Computed values

1. Si<sub>3</sub>C<sub>2</sub>Ge (C222<sub>1</sub>), (110)-oriented surface, 13.7 Å thick: HSE06@PBE conduction band minimum below the vacuum level 3.9 eV
2. NbVS<sub>4</sub> (P-6m2), W-on-Nb substitution, 1 in every 4 substituted: DFT (PBE) DOS within ~0.4 eV of E<sub>F</sub> 0.483 states/eV per atom, degree of spin polarisation around E<sub>F</sub> -16.68 %, net spin magnetization integrated over the cell 3.781 Bohr magnetons, highest spin moment of any atom 1.176 Bohr magnetons
3. Al<sub>4</sub>GeO<sub>8</sub> (C2/m), (001)-oriented surface, 7.6 Å thick: DFT (PBEsol) theoretical E<sub>gap</sub> 1.9 eV
4. VTaO<sub>5</sub> (P2<sub>1</sub>/m), (010)-oriented surface, 7.4 Å thick: DFT (r2SCAN) average nearest-neighbor distance 1.770 angstrom, slab thickness between the outermost nuclei 6.278 angstrom, shortest interatomic distance d<sub>min</sub> 1.610 angstrom